Computed values

B1 SrSe by PBEsol -> K$_{0}$ 45 GPa [lab value: bulk modulus 45 GPa]